DFT results

When Rh2VGe (I4/mmm) is calculated with r2SCAN meta-GGA (remark: the magnetic order is undecided), the magnetization M is 0.35 Bohr magnetons per atom.

We ran r2SCAN+U on Ru2WO6 (P21/c) and found that its theoretical density is 8.09 g cm⁻³ and its energy relative to competing phases is 33 meV/atom.

We ran r2SCAN meta-GGA on ScB3O6 (R3) and found that its formation enthalpy is -2.71 eV per atom.

We ran r2SCAN meta-GGA on BaCrO3 (P4/mbm) and found that its theoretical density is 6.54 g cm⁻³, its energy relative to competing phases is 114 meV/atom and its cohesive energy (E_coh) is 5.39 eV per atom.

When Pd4P (Pm) is calculated with r2SCAN meta-GGA, the formation enthalpy is -0.41 eV per atom.

We ran r2SCAN+rVV10 on Ba2Bi2OSe4 (P212121) and found that its theoretical density is 6.41 g cm⁻³, its energy relative to competing phases is 11 meV/atom and its cohesive energy (E_coh) is 4.11 eV per atom.

We ran the relaxation of a second structure type (r2SCAN) on SrBr2 (Pnma) and found that its computed Kohn–Sham gap change on transformation to the rutile phase is -0.04 eV and its volume change on transformation to the rutile structure is 11.8 %.

When Li2TlBi (P63/mmc) is calculated with r2SCAN+rVV10, the shear modulus of elasticity is 22 GPa and the Young's modulus (Y) is 53 GPa.

When NiGa3O3 (Pm) is calculated with r2SCAN meta-GGA, the theoretical density is 6.77 g cm⁻³, the energy relative to competing phases is 61 meV/atom, the cohesive energy (E_coh) is 4.64 eV per atom and the total DOS at the Fermi energy is 0.14 per eV per atom.

When the (01-12) surface of BaIn2BiSb (R-3m) is calculated with r2SCAN+rVV10, the γ_surf is 0.55 J m-2.

We ran r2SCAN meta-GGA on SrCu3O3 (I-4m2) and found that its computed band gap E_g is 0.00 eV.

When RbBeSb (P-6m2) is calculated with r2SCAN meta-GGA, the cell volume per atom is 29.8 Å³ per atom.

When Ag2HfV2O8 (P-3) (spin-restricted) is calculated with r2SCAN+U, the cell volume per atom is 15.5 Å³ per atom.

When Sc6Si (P63/mmc) is calculated with r2SCAN meta-GGA, the theoretical density is 3.04 g cm⁻³, the energy relative to competing phases is 118 meV/atom, the cohesive energy (E_coh) is 4.31 eV per atom and the total DOS at the Fermi energy is 0.70 per eV per atom.

We ran r2SCAN meta-GGA on Mg2GaWN4 (P-1) (spin-restricted) and found that its theoretical density is 7.42 g cm⁻³ and its cohesive energy (E_coh) is 4.89 eV per atom.

When V3Ni2Si (Fd-3m) (spin-restricted) is calculated with r2SCAN meta-GGA, the theoretical density is 6.74 g cm⁻³, the cohesive energy (E_coh) is 4.97 eV per atom and the total DOS at the Fermi energy is 1.138 per eV per atom.